Computed values

Task: estimate the r²SCAN+rVV10 result for a gain peak (mostly the O-H stretch of weakly hydrogen-bonded OH bonded to Si) in the infrared difference spectrum (after less before, reacting groups only, field normal to the surface, 20 cm-1 line width) of the step O-MoCl4* + H2S → O-MoCl3(SH)* + HCl (earlier: MoCl5 binds at O-H and loses Cl as HCl) on α-cristobalite SiO2(101) with 4.9 single silanols per nm² (1.6 nm² cell) (remark: not checked against measurements; the product may have lower forms).
Answer: IR intensity increase ΔI per cell, as one line of the same peak height 13 km/mol

Task: estimate the r²SCAN+rVV10 result for a gain peak (mostly the antisymmetric C-H stretch of CH3 bonded to C) in the infrared difference spectrum (after less before, reacting groups only, field normal to the surface, 20 cm-1 line width) of the step Si-H* + Hf(NEtMe)4 → Si-NEtMe* + HfH(NEtMe)3 on H–Si(100)(2×1) with one Si–H bond per dimer atom (simulation cell of 1.2 nm²) (remark: not checked against measurements; the product may have lower forms).
Answer: IR intensity increase ΔI per cell, as one line of the same peak height 11 km/mol

Q: What does r²SCAN+rVV10 give for a gain peak (mostly the symmetric B-H stretch of BH2 bonded to Si) in the infrared difference spectrum (after less before, reacting groups only, field normal to the surface, 20 cm-1 line width) of the step BH3(g) → BH2* + H* (at the two atoms of one dimer (bare Si and bare Si)) on clean Si$_{0.25}$Ge$_{0.75}$(001) (2 × 1) (simulation cell of 2.5 nm²) (remark: not checked against measurements; the product may have lower forms)?
A: The IR intensity increase ΔI per cell, as one line of the same peak height is 27 km/mol.

Task: estimate the r²SCAN+rVV10 result for a gain peak (mostly the antisymmetric C-H stretch of CH3 bonded to N; the 4th highest in wavenumber of 5 such) in the infrared difference spectrum (after less before, reacting groups only, field normal to the surface, 20 cm-1 line width) of the step Hf(NMe2)4 → Hf(NMe2)3* + NMe2* on clean Al(111) surface (simulation cell of 1.1 nm²) (remark: not checked against measurements; the product may have lower forms).
Answer: IR intensity increase ΔI per cell, as one line of the same peak height 34 km/mol

Q: What does r²SCAN+rVV10 give for a gain peak (mostly the O-H stretch of weakly hydrogen-bonded OH bonded to two Zr) in the infrared difference spectrum (after less before, reacting groups only, field normal to the surface, 20 cm-1 line width) of the step O-H* + HfCl4 → O-HfCl3* + HCl on hydroxylated m-ZrO$_2$(001) with 7.5 bridging OH/nm² (simulation cell of 1.1 nm²) (remark: not checked against measurements; the product may have lower forms)?
A: The IR intensity increase ΔI per cell, as one line of the same peak height is 65 km/mol.

Q: What does r²SCAN+rVV10 give for a gain peak (mostly the C-O stretch of CO bonded to Ru) in the infrared difference spectrum (after less before, reacting groups only, field normal to the surface, 20 cm-1 line width) of the step Ru(dmbd)(CO)3 → Ru(dmbd)(CO)2* + CO (dmbd = 2,3-dimethylbutadiene) on hydroxylated α-Al$_2$O$_3$(0001) (15.3 bridging OH/nm²) (simulation cell of 1.4 nm²) (remark: not checked against measurements; the product may have lower forms)?
A: The IR intensity increase ΔI per cell, as one line of the same peak height is 3.0 km/mol.

Q: What does r²SCAN+rVV10 give for a gain peak (mostly the antisymmetric C-H stretch of CH3 bonded to N; the lower in wavenumber of 2 such) in the infrared difference spectrum (after less before, reacting groups only, field normal to the surface, 20 cm-1 line width) of the step Hf(NMe2)4 → Hf(NMe2)3* + NMe2* on clean Ru(0001) surface (simulation cell of 1.0 nm²) (remark: not checked against measurements; the product may have lower forms)?
A: The IR intensity increase ΔI per cell, as one line of the same peak height is 37 km/mol.

Task: estimate the r²SCAN+rVV10 result for a gain peak (mostly the up-and-down vibration of H bonded to three Mo) in the infrared difference spectrum (after less before, reacting groups only, field normal to the surface, 20 cm-1 line width) of the step H2O → OH* + H* (H2O dissociates at a bond to H) on clean Mo(110) surface (simulation cell of 1.1 nm²) (remark: not checked against measurements; the product may have lower forms).
Answer: IR intensity increase ΔI per cell, as one line of the same peak height 1.3 km/mol